Calculated properties

## Si, iron–aluminum defect pair (Fe(i)–Al(Si)), charge 0, spin 3/2, about Cs symmetry, nucleus: Si with 4 Si at 2.32 to 2.39 Å and 1 Fe at 2.50 Å, 2.5 Å from the atom with the most spin
HSE results
net spin within the atom's Voronoi cell: 0.004 electrons
PAW-sphere s spin population of the atom: -0.002 electrons
N_d↑ − N_d↓ in the atom's PAW sphere: 0.003 electrons